Computed values

PET-OMAD-S (machine-learned potential) predicts that CoGe2 [Cmce] (at 2 GPa) has a volume of 13.8 Å³ per atom.

optB88-vdW predicts that Na4Br3Cl [Pm-3m, no. 221] (under biaxial strain of -1% in the (001) plane) has a volume of 25.3 Å³ per atom.